First-principles data

Compound, Space group, Case, Method, Remark, Result
YScIn2N4, P4mm, -, PET-MAD-S 1.6+D3(BJ) (machine-learned potential), -, lowest zone-center optical phonon frequency (negative if imaginary) 109.2 cm^-1
rhombohedral Pd5Sn, R32, "(10-10) surface, 4.2 Å thick film", DFT (r2SCAN), -, workfunction 4.61 eV
La5Ag, P4/mmm, "Cd substituting for Ag, 1 in 4", DFT (r2SCAN), -, unit cell dimension a 3.820 Å; c-axis length 13.99 Å; average of the 8 shortest interatomic distances from the doping site 3.344 Å; change in average atomic volume 0.946 %
rhombohedral CsTcCl6, R-3m, "neutral Tc_i defect, 32-atom supercell", DFT (r2SCAN), -, DOS near E_F (about ±0.4 eV) 0.969 states/eV per atom
tetragonal Li2TlAsS4, I-42m, -, DFT-PBEsol, -, ΔH_f -0.65 eV per atom
MgSc3Ru2, P4/mmm, -, HSE12, -, DOS near E_F (about ±0.4 eV) 0.424 states/eV per atom
orthorhombic CaPdCd, Pnma, -, DFT (LDA), doubtful: it includes the strain energy of another functional's geometry, ΔH_f -0.60 eV per atom
tetragonal YFeC, P42/mmc, "Co_Fe defect, site fraction 1/8", r²SCAN+rVV10, doubtful, DOS near E_F (about ±0.4 eV) 0.477 states/eV per atom; spin polarization near E_F -35.40 %; total spin moment per cell 11.47 μ_B; largest atomic spin magnetic moment 2.455 μ_B